First-principles data

Q: What does r2SCAN give for orthorhombic Au2AgSb [No. 26]?
A: The nearest neighbours (Au–Sb) is 2.78 Å, the nearest neighbours (Au–Au) is 2.79 Å and the nearest neighbours (Ag–Ag) is 2.91 Å.

Q: What does r2SCAN+U give for trigonal Sr3ScV2O9 [No. 164]?
A: The reflectance (450 nm) is 25 %, the reflectance (550 nm) is 20 %, the reflectance (633 nm) is 16 % and the reflectance (650 nm) is 16 %.

Q: What does r2SCAN shifted to the HSE06 gap give for rhombohedral MgPt(BO3)2 [No. 148]?
A: The refractive index at 589 nm (across c) is 2.17 and the refractive index at 589 nm (along c) is 1.96.

Task: estimate the r2SCAN+U shifted to the HSE06 gap result for SmCrTeO6 [P-31c].
Answer: refractive index at 589 nm (across c) 1.99 and refractive index at 589 nm (along c) 1.92